DFT results

Task: estimate the LDA on r²SCAN+rVV10 geometries result for a nonpolar o-phase (Pbcn) Hf0.5Zr0.5O2 (111) film with 4 layers of metal ions and vacuum on both sides (indexed on a 4.9 × 5.7 × 5.2 Å cell, Hf and Zr in alternate planes, bare) (remark: not checked against measurements; it may have no barrier to the lower form; only metastable).
Answer: surface energy (mean of both faces) 1.51 J/m2, energy relative to the bulk monoclinic (P21/c) phase 762.5 meV per cation and magnitude of the difference between its faces' vacuum levels 0.11 eV

Q: What does one-shot HSE06 on r²SCAN+rVV10 orbitals and geometries give for an unsupported 6-cation-layer HfO2 (001) slab cleaved from the tetragonal P42/nmc phase (indexed on a 3.6 × 3.6 × 5.2 Å cell, with 2 NH3 taken up on each face per 25 Å² cell) (remark: not checked against measurements; it may have no barrier to the lower form; only metastable)?
A: The surface energy (mean of both faces, relative to the crystal and free NH3 at 0 K) is 0.66 J/m2, the energy relative to the bulk monoclinic (P21/c) phase and free NH3 at 0 K is 331.1 meV per cation and the energy change from the bare film (per NH3 taken up, negative if favorable) is -0.530 eV.